hybrid DFT (HSE06) predicts that Hg2Cd2GeS6 (space group Cc) (temperature: 300) has a HSE06 lattice thermal conductivity κ_lat in the c direction at room temperature from the phonon Boltzmann equation of 1.02 W/mK.
hybrid DFT (HSE06) gives Ca5Si2N6 (space group C2/m) (temperature: 300) a HSE06 lattice thermal conductivity κ_lat in the c direction at room temperature from the phonon Boltzmann equation of 1.87 W/mK.
hybrid DFT (HSE06) predicts that AuSi3C4As (space group P3m1) (temperature: 300) has a HSE06 lattice thermal conductivity κ_lat in the c direction at room temperature from the phonon Boltzmann equation of 44.17 W/mK.
hybrid DFT (HSE06) gives tetragonal CdHgMg2S4 (space group I-42m) (temperature: 300) a HSE06 lattice thermal conductivity κ_lat in the c direction at room temperature from the phonon Boltzmann equation of 3.00 W/mK.
hybrid DFT (HSE06) predicts that trigonal Dy2O2S (space group P-3m1) (temperature: 300) has a HSE06 lattice thermal conductivity κ_lat in the c direction at room temperature from the phonon Boltzmann equation of 10.78 W/mK.
hybrid DFT (HSE06) predicts that trigonal Zn5Mg3O8 (space group P3m1) (temperature: 300) has a HSE06 lattice thermal conductivity κ_lat in the c direction at room temperature from the phonon Boltzmann equation of 16.72 W/mK.
hybrid DFT (HSE06) predicts that orthorhombic ZnGeN2 (space group Pna21) (temperature: 300) has a HSE06 lattice thermal conductivity κ_lat in the c direction at room temperature from the phonon Boltzmann equation of 68.10 W/mK.
hybrid DFT (HSE06) predicts that chalcopyrite MgSiN2 (temperature: 300, grain: 20) has a HSE06 lattice thermal conductivity κ_lat in the c direction at room temperature from the phonon Boltzmann equation of 57.81 W/mK. In experiments on MgSiN2 (Pna21), the thermal conductivity is 23 W/(m K) (ceramic, 300 K).
HSE06+D3 gives hexagonal WSeS (space group P-6m2) (temperature: 300) a HSE06 lattice thermal conductivity κ_lat in the c direction at room temperature from the phonon Boltzmann equation of 3.92 W/mK.
hybrid DFT (HSE06) predicts that weberite-type TaY3O7 (space group C2221) (temperature: 300) has a HSE06 lattice thermal conductivity κ_lat in the c direction at room temperature from the phonon Boltzmann equation of 4.01 W/mK.